First-principles data

At the RPBE ΔSCF on r2SCAN+rVV10 geometries level, a surface Pd atom (bonded to 9 Pd, and to F of the adsorbate; level with the adsorbate-free surface's top heavy atom; one of 6 alike) beside reacted F2 (split into 2 × F (on Pd)) on pristine Pd(111) (coverage 0.95 per nm²) (remark: its lab check passed, but had no case like this; other products may be lower) shows a Pd 3d5/2 core-level binding energy (CLBE, Fermi-level reference, aligned to one measured peak) of 334.78 eV and a palladium 3d5/2 core-electron binding energy shift (ΔCEBE) from the same level in the substrate of -0.30 eV.